DFT results

We ran HSE06 on r2SCAN geometries on an O atom (neighbours Zn at 1.87 Å (which has 5 O), Zn at 1.94 Å (4 O), In at 2.19 Å (5 O), In at 2.32 Å (4 O); 4.29 Å from the defect) at an O vacancy holding one H (charge 0; as H on metal; the missing O was bonded to 2 In and 1 Zn; nearest metals Zn at 2.0 Å, In at 2.1 Å, In at 2.6 Å, Zn at 2.8 Å and Zn at 3.0 Å) in amorphous indium zinc oxide with an atomic In:Zn ratio of 1:5 (remark: a learned potential made the glass; it may ionize in a larger cell; this form is never the stable one in HSE06) and found that its integrated s spin density within the atom's PAW sphere is 0.006 electrons and its p spin population ρp inside the atom's PAW sphere is 0.045 electrons.

When an O atom (neighbours Zn at 1.91 Å (which has 3 O), In at 2.23 Å (6 O), In at 2.24 Å (6 O); 2.44 Å from the defect) at an O vacancy with one H 3.3 Å away (charge 0; as H on metal; the missing O was bonded to 1 In, 1 Ga and 1 Zn; the metals nearest to the vacant site are In at 1.7 Å, Zn at 2.1 Å, In at 2.2 Å, Ga at 3.4 Å and In at 3.5 Å) in amorphous In-Ga-Zn oxide (In:Ga:Zn = 2:1:2) is calculated with HSE06 on r2SCAN geometries (remark: a learned potential made the glass; this form is never the stable one in HSE06), the integrated s spin density within the atom's PAW sphere is 0.003 electrons and the p spin population ρp inside the atom's PAW sphere is 0.043 electrons.

We ran LAK on r2SCAN geometries on an O atom (neighbours Zn at 1.90 Å (which has 4 O), In at 2.00 Å (3 O), In at 2.07 Å (5 O); 3.54 Å from the defect) at an O vacancy holding one H (charge 0; as H on metal; the missing O was bonded to 1 In and 3 Zn; nearest metals Zn at 1.9 Å, Zn at 2.1 Å, Zn at 2.3 Å, In at 2.5 Å and Ga at 3.7 Å) in a-InGaZnO4 (cooling rate 270 K/ps) (remark: a learned potential made the glass; the structure isn't a minimum in HSE06; this form is never the stable one in HSE06) and found that its integrated s spin density within the atom's PAW sphere is 0.006 electrons and its p spin population ρp inside the atom's PAW sphere is 0.060 electrons.

When a Zn atom (neighbours O at 1.90, 2.01, 2.06 and 2.11 Å; nearest metal Ga at 2.73 Å; 2.24 Å from the defect) at an O vacancy (charge +1; the missing O was bonded to 2 Ga and 1 Zn; nearest metals Ga at 1.9 Å, Zn at 2.2 Å, Ga at 2.7 Å, Ga at 3.1 Å and Ga at 3.3 Å) in amorphous gallium zinc oxide with an atomic Ga:Zn ratio of 2:1 is calculated with DFT (r2SCAN) (remark: a learned potential made the glass; this form is never the stable one in HSE06), the integrated s spin density within the atom's PAW sphere is 0.003 electrons, the p spin population ρp inside the atom's PAW sphere is 0.003 electrons and the atomic d spin population ρd within the PAW radius is 0.005 electrons.